Relaxed structures from a DFT study of CH2N adsorbed on Ru/Si-terminated CsCl-type RuSi(110) precovered with 14.4 Si per nm²

They can include metastable forms and reference structures, such as a clean host or a free molecule. Learned potentials proposed many of the starting structures, and made any amorphous part.

A slab (CH2NRu32Si46), relaxed in rev-vdW-DF2 with the first 32 atoms held:
82
Lattice="10.1525 0 0 -3.3842 9.5719 0 0 0 25" pbc="T T F"
Ru 0.846 1.196 6
Si 3.384 1.196 6
Ru 5.922 1.196 6
Si 8.46 1.196 6
Si 0 3.59 6
Ru 2.538 3.59 6
Si 5.076 3.59 6
Ru 7.614 3.59 6
Ru -0.846 5.982 6
Si 1.692 5.982 6
Ru 4.23 5.982 6
Si 6.768 5.982 6
Si -1.692 8.375 6
Ru 0.846 8.375 6
Si 3.384 8.375 6
Ru 5.922 8.375 6
Si 0 0 8.072
Ru 2.538 0 8.072
Si 5.076 0 8.072
Ru 7.614 0 8.072
Ru -0.846 2.393 8.072
Si 1.692 2.393 8.072
Ru 4.23 2.393 8.072
Si 6.768 2.393 8.072
Si -1.692 4.786 8.072
Ru 0.846 4.786 8.072
Si 3.384 4.786 8.072
Ru 5.922 4.786 8.072
Ru -2.538 7.179 8.072
Si 0 7.179 8.072
Ru 2.538 7.179 8.072
Si 5.076 7.179 8.072
Si 3.412 1.246 10.115
Ru 2.534 3.6 10.134
Si 5.107 3.635 10.134
Ru 7.61 3.596 10.128
Si 1.664 5.94 10.139
Si -1.684 8.4 10.131
Ru 0.831 8.378 10.124
Si 8.43 1.145 10.167
Ru 0.862 1.195 10.154
Ru 5.916 1.203 10.156
Si -0.028 3.543 10.175
Ru -0.861 5.979 10.176
Ru 4.247 5.987 10.152
Si 6.801 6.013 10.162
Si 3.373 8.333 10.155
Ru 5.941 8.376 10.163
Si 3.34 4.812 12.13
Si -0.005 7.169 12.111
Si 1.744 9.513 12.101
Ru 2.676 0.203 12.228
Ru 9.126 2.246 12.2
Si 1.676 2.371 12.183
Si 6.708 2.48 12.163
Ru 4.3 2.576 12.24
Si -1.666 4.725 12.212
Ru 2.379 7.022 12.204
Si 5.096 7.153 12.184
Ru 4.134 9.371 12.244
Si 0.035 0.058 12.262
Ru 0.753 4.575 12.271
Ru 6.052 4.936 12.26
Ru -2.401 7.421 12.333
Si 3.998 1.004 14.149
Si -0.811 8.423 14.238
Si 7.713 2.045 14.394
Si 3.958 3.9 14.358
Si 7.467 5.871 14.37
Si 3.268 6.193 14.403
Si 1.004 6.848 14.415
Si 6.282 0.202 14.478
Si -0.218 1.269 14.483
Si 1.064 3.212 14.525
Si -0.413 5.003 14.528
Si 4.559 8.128 14.478
Si 6.261 3.943 14.659
Si 7.005 8.248 14.657
N 2.658 3.117 15.303
C 3.138 1.796 15.73
H 2.311 1.154 16.076
H 3.873 1.885 16.548

A slab (CH2NRu32Si46), relaxed in rev-vdW-DF2 with the first 32 atoms held:
82
Lattice="10.1525 0 0 -3.3842 9.5719 0 0 0 25" pbc="T T F"
Ru 0.846 1.196 6
Si 3.384 1.196 6
Ru 5.922 1.196 6
Si 8.46 1.196 6
Si 0 3.59 6
Ru 2.538 3.59 6
Si 5.076 3.59 6
Ru 7.614 3.59 6
Ru -0.846 5.982 6
Si 1.692 5.982 6
Ru 4.23 5.982 6
Si 6.768 5.982 6
Si -1.692 8.375 6
Ru 0.846 8.375 6
Si 3.384 8.375 6
Ru 5.922 8.375 6
Si 0 0 8.072
Ru 2.538 0 8.072
Si 5.076 0 8.072
Ru 7.614 0 8.072
Ru -0.846 2.393 8.072
Si 1.692 2.393 8.072
Ru 4.23 2.393 8.072
Si 6.768 2.393 8.072
Si -1.692 4.786 8.072
Ru 0.846 4.786 8.072
Si 3.384 4.786 8.072
Ru 5.922 4.786 8.072
Ru -2.538 7.179 8.072
Si 0 7.179 8.072
Ru 2.538 7.179 8.072
Si 5.076 7.179 8.072
Ru 0.851 1.177 10.146
Si 5.055 3.564 10.149
Ru 7.618 3.593 10.106
Ru 4.206 5.988 10.131
Si 6.74 5.957 10.134
Ru 0.842 8.386 10.135
Ru 5.926 8.372 10.122
Si 3.371 1.16 10.205
Ru 5.891 1.22 10.185
Si 8.498 1.239 10.16
Ru 2.572 3.546 10.157
Si 0.031 3.639 10.155
Ru -0.831 5.989 10.151
Si 1.724 6.026 10.163
Si -1.713 8.337 10.152
Si 3.41 8.427 10.167
Si 1.636 2.359 12.125
Ru 5.866 4.696 12.146
Si 0.033 0.016 12.238
Si 5.03 0.033 12.211
Ru 7.748 0.132 12.198
Si 6.773 2.401 12.184
Ru -0.792 2.571 12.185
Si 3.428 4.8 12.208
Si 8.406 4.806 12.16
Ru 1.011 4.891 12.206
Si 0.028 7.138 12.199
Ru 7.501 7.082 12.223
Si 5.042 7.185 12.152
Ru 2.605 7.353 12.213
Ru -0.903 9.433 12.249
Ru 4.105 2.318 12.418
Si 6.977 0.811 14.435
Si 0.136 1.966 14.389
Si 2.5 2.42 14.44
Si 0.084 5.676 14.406
Si 3.688 6.668 14.386
Si 6.204 6.939 14.447
Si -1.474 7.486 14.371
Si -1.323 3.807 14.454
Si 6.532 4.514 14.513
Si 2.233 4.801 14.541
Si 2.188 8.494 14.483
Si 5.733 9.467 14.539
Si 5.33 2.522 14.628
Si -0.062 9.305 14.598
N 3.127 1.191 15.576
C 4.343 1.783 16.163
H 4.953 1.03 16.689
H 4.074 2.574 16.881
